Simulation summary

When Mo(OH)(a) → MoO(a) + H(a) on the Mo(321) facet is calculated with r2SCAN+rVV10//rev-vdW-DF2 (remark: the same calculation in rev-vdW-DF2 missed its lab check), the activation barrier from the adsorbed reactant is 1.04 eV.

We ran rev-vdW-DF2 on the reaction Ru(CH2CHCHCH2)(PhEt)* → Ru(CH2CHCHCH)(PhEt)* + H* on Ru(10-15) (PhEt: ethylbenzene) (remark: this method missed its lab check) and found that its activation barrier from the adsorbed reactant is 0.67 eV and its energy of the transition state relative to the gas-phase reactant is -3.84 eV.